DFT results

When intermetallic W$_2$MoCr in Fm$\bar{3}$m, cubic is calculated with LAK, the average DOS within approximately ±0.2 eV of the Fermi level is 0.434 states/eV per atom and the average electron speed at the Fermi level is 4.127 10⁵ m/s.
We ran DFT-HSE06 on La$_4$N$_2$Te$_3$ in C2/c, monoclinic (fixed La$_4$N$_2$Se$_3$ cell) and found that its calculated band gap is 1.6 eV.
When intermetallic HfTaInAl in P4mm, tetragonal is calculated with DFT-PBEsol, the Poisson's ratio (Hill) is 0.288, the longitudinal sound speed in the polycrystalline material is 4.413 km s⁻¹, the transverse acoustic velocity v$_T$ in polycrystalline form is 2.407 km s⁻¹ and the Debye temperature Θ$_D$ from the average sound velocity is 302.1 K.
When intermetallic IrIn$_2$ in Fm$\bar{3}$m, cubic is calculated with N12, the average DOS within approximately ±0.2 eV of the Fermi level is 0.493 states/eV per atom, the average electron speed at the Fermi level is 8.252 10⁵ m/s, the arithmetic mean of the Voigt and Reuss shear moduli is 37.18 GPa, the polycrystalline Young's modulus (Hill) is 100.7 GPa, the second-order elastic constant C$_{11}$ is 160.9 GPa and the second-order elastic constant C$_{12}$ is 92.49 GPa.
When zirconium palladium oxide (ZrPd$_2$O$_6$) in P$\bar{3}$1m, trigonal (-1% axial strain in the [1$\bar{1}$00] direction) is calculated with DFT-PBEsol, the calculated band gap is 1.2 eV.
When B$_6$P in R$\bar{3}$m, rhombohedral is calculated with DFT-PBEsol, the orientation-averaged phonon thermal conductivity at room temperature is 192.0 W m-1 K-1, the κ$_L$ perpendicular to c at room temperature is 199.4 W m-1 K-1, the phonon thermal conductivity along the c-axis at room temperature is 177.1 W m-1 K-1 and the isotopically pure lattice thermal conductivity κ$_{pure}$ at room temperature, averaged over x, y and z is 215.7 W m-1 K-1. In the lab, B6P (R-3m) shows a thermal conductivity of 0.38 W/(cm K) (polycrystal, 298 K, impure oligocrystalline sample), a thermal conductivity of 0.38 W/(cm K) (rhombohedral) and a thermal conductivity of 38 W/(m K) (boron carbide type, polycrystal, 300 K).
When calcium palladium nitride (CaPdN) in P4/mmm, tetragonal is calculated with DFT-PBEsol, the ρ$_{ab}$ (phonon-limited, 300 K) is 52.30 μΩ cm, the phonon-induced electrical resistivity in the c direction at room temperature is 2.283 μΩ cm, the λ$_e$-ph is 0.161 and the electronic mean free path at room temperature is 17.74 nm.
We ran DFT-r2SCAN on HfCo2Ag in P4/mmm and found that its net magnetization is 0.2 μ_B/atom.
We ran vdW-DF3-opt2 on intermetallic Cu$_3$Al in P6$_3$/mmc, hexagonal and found that its average DOS within approximately ±0.2 eV of the Fermi level is 0.316 states/eV per atom.
When Ge$_3$Si$_2$C in I$\bar{4}$m2, tetragonal ((001)-plane biaxial strain: +0.5%) is calculated with DFT-PBEsol, the average DOS within approximately ±0.2 eV of the Fermi level is 0.054 states/eV per atom, the strain energy E$_s$ is 0.468 meV atom⁻¹ and the half-trace of the in-plane stress tensor (compression negative) is 0.878 GPa.
When Cu2CdGeSe3Te in Cm (+1% uniaxial strain along [010]) is calculated with DFT-HSE06, the calculated direct gap E$_g$,dir is 0.815 eV, the strain energy E$_s$ is 0.517 meV atom⁻¹ and the uniaxial stress (tension positive) is 0.677 GPa.
When Nb10FeCo in I4/mmm is calculated with PBEsol+SOC, the net magnetization is 0.1 μ_B/atom.
When zinc-blende CdSe ((111)-plane biaxial strain: +1.5%) is calculated with DFT-PBEsol, the calculated direct gap E$_g$,dir is 0.379 eV. When unstrained CdSe (zincblende, F-43m) is measured, the band gap is 1.67 eV.
When D03 Fe$_3$Si (-2.4% axial strain in the [110] direction) is calculated with DFT-PBEsol, the average DOS within approximately ±0.2 eV of the Fermi level is 0.945 states/eV per atom, the average electron speed at the Fermi level is 1.967 10⁵ m/s, the degree of spin polarisation around E$_F$ is 20.13 %, the highest spin magnetic moment among all atomic sites is 2.462 μ_B, the strain energy E$_s$ is 6.024 meV atom⁻¹ and the uniaxial stress (tension positive) is -7.319 GPa. As measured, unstrained Fe3Si (DO3, Fm-3m) has an ordered moment of 2.2 μB (for Fe, Fe [B] site, 8 Fe neighbours).
We ran DFT-r2SCAN on scandium yttrium aluminum nitride (ScYAl$_2$N$_4$) in P2/m, monoclinic and found that its volumetric mass density is 4.754 g/cm3, its average nearest-neighbour interatomic distance is 2.147 Å, its unit-cell edge length a is 5.352 Å, its unit-cell parameter b is 3.123 Å, its c-axis lattice parameter is 5.410 Å and its interaxial angle β in the conventional cell is 109.6 deg.
When intermetallic TaWNbRu in F$\bar{4}$3m, cubic is calculated with DFT-PBEsol, the B$_0$ is 265 GPa.